Computed values

## Li3Cu4CrO8 (space group C2/m)
r2SCAN+U results
number of 3d electrons per copper atom in filled states: 9.2
barycentre of the filled part of the Cu 3d band referenced to the Fermi energy: -4.05 eV
number of 3d electrons per chromium atom in filled states: 4.0
barycentre of the filled part of the Cr 3d band referenced to the Fermi energy: -3.11 eV
number of 2p electrons per oxygen atom in filled states: 5.1
barycentre of the filled part of the O 2p band referenced to the Fermi energy: -3.46 eV

## Mn(NH2)2F2 (space group C2/m)
r2SCAN+rVV10 results
number of 3d electrons per manganese atom in filled states: 4.8
occupied Mn 3d band center relative to the valence band maximum: -3.45 eV
number of 2p electrons per nitrogen atom in filled states: 4.3
occupied N 2p band center relative to the valence band maximum: -4.29 eV
number of 1s electrons per hydrogen atom in filled states: 0.4
occupied H 1s band center relative to the valence band maximum: -6.28 eV